DFT results

r²SCAN+rVV10 predicts that layered hexagonal (held flat) GaN with Sr on 12.5% of the cation sites and Hf on 12.5% of the cation sites (stress-free, one quasi-random Ga36Sr6Hf6N48 cell) has a V/N_cation of 24.93 Å³ and a c/a lattice parameter ratio of 1.372.
r²SCAN+rVV10 predicts that wurtzite AlN with In on 4.17% of the cation sites and La on 4.17% of the cation sites (stress-free, one quasi-random Al44In2La2N48 cell, lowest unconstrained path found for polarization reversal in 48 formula units) has a volume per cation at the transition state of 22.32 Å³, a lattice parameter ratio c/a of the transition-state structure of 1.627 and a theoretical VBM–CBM gap (at the transition state) of 3.45 eV.
r²SCAN+rVV10 predicts that Pca2₁ Hf0.75Zr0.25O2 with 6.25% Al on cation sites, compensated by vacancies on 1.56% of O sites (zero stress, one Hf23Zr7Al2O63 SQS supercell, coherent switching path through the t-phase) (remark: the tetragonal structure is distorted) has a volume per cation at the transition state of 33.28 Å³ and a theoretical VBM–CBM gap (at the transition state) of 4.16 eV.
r²SCAN+rVV10 predicts that antipolar o-ZrO2 (Pbca) with 6.25% of cation sites occupied by Si and 6.25% by Ce (stress-free, Zr28Si2Ce2O64 SQS supercell, one configuration) has a V/N_cation of 33.93 Å³.
r²SCAN+rVV10 predicts that yttrium-doped AlN, hexagonal BN-like polymorph with planarity enforced, 33.3% cation-site doping (epitaxial constraint: wurtzite-phase (0001), biaxial strain +1%, single quasirandom configuration, Al32Y16N48) has a V/N_cation of 23.81 Å³, a c/a lattice parameter ratio of 1.425 and a σ_∥ (mean in-plane stress, tensile positive) of -14.0 GPa.
r²SCAN+rVV10 gives Pca2₁ Hf0.5Zr0.5O2 with 6.25% Ba on cation sites, compensated by vacancies on 3.12% of O sites ((001) epitaxial film, biaxial strain of -2%, alloy modelled by one Hf15Zr15Ba2O62 SQS, spatially uniform switching by oxygen transit through the metal planes, via Pbcm) a volume per cation at the transition state of 33.21 Å³ and a theoretical VBM–CBM gap (at the transition state) of 4.06 eV.
r²SCAN+rVV10 gives Pca2₁ HfO2 with 6.25% La on cation sites, compensated by vacancies on 1.56% of O sites ((111) epitaxial film, biaxial strain of 0%, alloy modelled by one Hf30La2O63 SQS, spatially uniform switching by oxygen transit through the metal planes, via Pbcm) a volume per cation at the transition state of 33.26 Å³ and a theoretical VBM–CBM gap (at the transition state) of 3.97 eV.
r²SCAN+rVV10 predicts that tetragonal (P42/nmc) ZrO2 with Sc on 12.5% of the cation sites and compensating vacancies on 3.12% of the O sites (clamped to the polar phase's (111) plane at -2% biaxial strain, in its own lowest orientation, one quasi-random Zr28Sc4O62 cell) has a V/N_cation of 33.08 Å³ and a σ_∥ (mean in-plane stress, tensile positive) of -2.4 GPa.
r²SCAN+rVV10 gives Ga+Lu co-substituted AlN in the zinc blende structure (cation site fractions: Ga 16.7%, Lu 16.7%) (stress-free, Al32Ga8Lu8N48 SQS supercell, one configuration) a V/N_cation of 22.86 Å³.
r²SCAN+rVV10 gives charge-compensated La/Gd co-doped polar orthorhombic Hf0.5Zr0.5O2 (Pca2_1) with La on 6.25% and Gd on 6.25% of cation sites and vacancies on 3.12% of O sites (zero stress, one Hf14Zr14La2Gd2O62 SQS supercell, coherent switching, oxygen moving across the cation planes, Pbcm pathway) (remark: 4f levels left out) a volume per cation at the transition state of 34.18 Å³ and a theoretical VBM–CBM gap (at the transition state) of 3.73 eV.
r²SCAN+rVV10 predicts that antipolar orthorhombic (Pbca) Hf0.5Zr0.5O2 with N on 3.12% of the anion sites and F on 3.12% of the anion sites (stress-free, one quasi-random Hf16Zr16O60N2F2 cell) has a V/N_cation of 33.44 Å³.
r²SCAN+rVV10 predicts that Pca2₁ ZrO2 with 6.25% Ga on cation sites, compensated by vacancies on 1.56% of O sites (epitaxially strained to the (111) plane of the polar phase at +3% biaxial strain, in its own lowest-energy orientation, single Zr30Ga2O63 SQS) (remark: the best-oriented polar phase is strongly distorted) has a V/N_cation of 34.66 Å³ and a σ_∥ (mean in-plane stress, tensile positive) of 5.0 GPa.
r²SCAN+rVV10 predicts that wurtzite AlN alloyed with Be and Sn at 16.7% and 16.7% of the cation sites, respectively (zero stress, single Al32Be8Sn8N48 SQS, homogeneous polarization switching via the nonpolar h-BN-like phase) has a volume per cation at the transition state of 20.55 Å³, a lattice parameter ratio c/a of the transition-state structure of 1.355 and a theoretical VBM–CBM gap (at the transition state) of 1.39 eV.
r²SCAN+rVV10 gives Pca2₁ Hf0.5Zr0.5O2 with 3.12% Ba on cation sites, compensated by vacancies on 1.56% of O sites (epitaxially strained to the (111) plane of the polar phase at -1% biaxial strain, in its own lowest-energy orientation, single Zr16Hf15BaO63 SQS) a V/N_cation of 33.40 Å³ and a σ_∥ (mean in-plane stress, tensile positive) of -4.0 GPa.
r²SCAN+rVV10 gives polar orthorhombic HfO2 (space group Pca2_1) with 6.25% of the cations replaced by La and 6.25% by Ta ((001) epitaxial film, biaxial strain of -2%, alloy modelled by one Hf28La2Ta2O64 SQS, spatially uniform switching by oxygen transit through the metal planes, via Pbcm) a volume per cation at the transition state of 32.70 Å³ and a theoretical VBM–CBM gap (at the transition state) of 4.06 eV.
r²SCAN+rVV10 gives orthorhombic (oIII, Pca2_1) HfO2 with 1.56% of its oxygen sites left vacant without charge compensation (biaxially strained (0%) (001) film, Hf32O63 cell, single-domain reversal with O anions crossing the cation planes, through the Pbcm structure) a volume per cation at the transition state of 32.06 Å³ and a theoretical VBM–CBM gap (at the transition state) of 2.53 eV.
r²SCAN+rVV10 predicts that o-ZrO2 (Pca2₁, polar) ((011) film at -1% in-plane biaxial strain, single-domain switching, polar and nonpolar (spacer) layers trading places) has a volume per cation at the transition state of 33.70 Å³ and a theoretical VBM–CBM gap (at the transition state) of 4.70 eV.
r²SCAN+rVV10 predicts that wurtzite GaN alloyed with Sr and Ge at 16.7% and 16.7% of the cation sites, respectively (zero stress, single Ga32Sr8Ge8N48 SQS, homogeneous polarization switching via the nonpolar h-BN-like phase) has a volume per cation at the transition state of 25.22 Å³, a lattice parameter ratio c/a of the transition-state structure of 1.413 and a theoretical VBM–CBM gap (at the transition state) of 0.88 eV.
r²SCAN+rVV10 gives Pca2₁ Hf0.5Zr0.5O2 with 12.5% Y on cation sites, compensated by vacancies on 3.12% of O sites ((111) epitaxial film, biaxial strain of 0%, alloy modelled by one Hf14Zr14Y4O62 SQS, spatially uniform switching by oxygen transit through the metal planes, via Pbcm) a volume per cation at the transition state of 33.85 Å³ and a theoretical VBM–CBM gap (at the transition state) of 3.78 eV.
r²SCAN+rVV10 gives charge-compensated Al/Gd co-doped polar orthorhombic Hf0.5Zr0.5O2 (Pca2_1) with Al on 3.12% and Gd on 3.12% of cation sites and vacancies on 1.56% of O sites (stress-free, Hf15Zr15AlGdO63 SQS supercell, one configuration) a V/N_cation of 33.75 Å³ and a mean polar displacement of the anions from their fluorite sites of 0.253 Å.
r²SCAN+rVV10 predicts that wurtzite GaN alloyed with Be and Si at 25% and 25% of the cation sites, respectively (unstressed, one Ga24Be12Si12N48 SQS, +P to −P along the lowest unconstrained path located, 48 f.u. switched) has a volume per cation at the transition state of 20.14 Å³, a lattice parameter ratio c/a of the transition-state structure of 1.642 and a theoretical VBM–CBM gap (at the transition state) of 3.01 eV.
r²SCAN+rVV10 gives antipolar orthorhombic (Pbca) HfO2 with Ba on 6.25% of the cation sites and W on 6.25% of the cation sites (stress-free, one quasi-random Hf28Ba2W2O64 cell) a V/N_cation of 33.74 Å³.
r²SCAN+rVV10 predicts that wurtzite Zn0.67Mg0.33O alloyed with Sr at 16.7% of the cation sites (zero stress, single Zn24Mg16Sr8O48 SQS, homogeneous polarization switching via the nonpolar h-BN-like phase) has a volume per cation at the transition state of 24.81 Å³, a lattice parameter ratio c/a of the transition-state structure of 1.267 and a theoretical VBM–CBM gap (at the transition state) of 2.11 eV.
r²SCAN+rVV10 gives rocksalt-structured GaN with 8.33% of its cation sites taken by Be and 8.33% by Ge (stress-free, Ga40Be4Ge4N48 SQS supercell, one configuration) a V/N_cation of 18.52 Å³.
r²SCAN+rVV10 gives wurtzite BeO with Mg on 8.33% of the cation sites (stress-free, one quasi-random Be44Mg4O48 cell, lowest unconstrained path found for polarization reversal in 48 formula units) a volume per cation at the transition state of 14.63 Å³, a lattice parameter ratio c/a of the transition-state structure of 1.635 and a theoretical VBM–CBM gap (at the transition state) of 7.30 eV.
r²SCAN+rVV10 gives polar o-ZrO2 co-doped with cation-site Al (6.25%) and anion-site H (3.12%) (unstressed, one Zr30Al2O62H2 SQS, +P to −P along the lowest unconstrained path located, 32 f.u. switched) a volume per cation at the transition state of 33.73 Å³ and a theoretical VBM–CBM gap (at the transition state) of 4.23 eV.
r²SCAN+rVV10 gives (Be, Ge) co-doped layered hexagonal GaN with 16.7% Be and 16.7% Ge on the cation sites, layers held flat (stress-free, Ga32Be8Ge8N48 SQS supercell, one configuration) a V/N_cation of 21.30 Å³ and a c/a lattice parameter ratio of 1.494.
r²SCAN+rVV10 gives Pca2₁ ZrO2 with 6.25% Er on cation sites, compensated by vacancies on 1.56% of O sites ((001) film, in-plane biaxial strain 0%, a single quasi-random Zr30Er2O63 configuration, best (lowest) unconstrained path found for reversing P in 32 f.u.) (remark: 4f levels left out) a volume per cation at the transition state of 34.25 Å³ and a theoretical VBM–CBM gap (at the transition state) of 4.17 eV.
r²SCAN+rVV10 gives tetragonal (P42/nmc) ZrO2 with K on 6.25% of the cation sites and compensating vacancies on 4.69% of the O sites (stress-free, one quasi-random Zr30K2O61 cell) (remark: the tetragonal cell is distorted, and is tetragonal only on average; nearer to cubic than to tetragonal) a V/N_cation of 33.98 Å³.
r²SCAN+rVV10 gives zinc blende ZnO with Na on 25% of the cation sites and Al on 25% of the cation sites (stress-free, one quasi-random Zn24Na12Al12O48 cell) a V/N_cation of 23.88 Å³.
r²SCAN+rVV10 gives polar orthorhombic ZrO2 (space group Pca2_1) with 12.5% of the cations replaced by Y and 6.25% by W (zero stress, one Zr26Y4W2O64 SQS supercell, coherent switching, oxygen moving across the cation planes, Pbcm pathway) a volume per cation at the transition state of 33.54 Å³ and a theoretical VBM–CBM gap (at the transition state) of 2.39 eV.
r²SCAN+rVV10 predicts that wurtzite GaN alloyed with Li and Zr at 8.33% and 16.7% of the cation sites, respectively (unstressed, one Ga36Zr8Li4N48 SQS, +P to −P along the lowest unconstrained path located, 48 f.u. switched) has a volume per cation at the transition state of 24.42 Å³, a lattice parameter ratio c/a of the transition-state structure of 1.607 and a theoretical VBM–CBM gap (at the transition state) of 1.57 eV.